{"compound": "RbMgSbS3", "space_group": "P21/m", "method": "r²SCAN+rVV10", "energy offset between the first and second valence bands [eV]": 0.00}
{"compound": "tetragonal SnPbCa4", "space_group": "P4/mmm", "method": "DFT-r2SCAN", "energy offset between the first and second valence bands [eV]": 0.00}
{"compound": "monoclinic Sr6As2PI3", "space_group": "C2/m", "method": "r²SCAN+rVV10", "energy offset between the first and second valence bands [eV]": 0.00}
{"compound": "monoclinic RhAgSe2", "space_group": "C2/m", "method": "DFT-r2SCAN", "energy offset between the first and second valence bands [eV]": 0.17}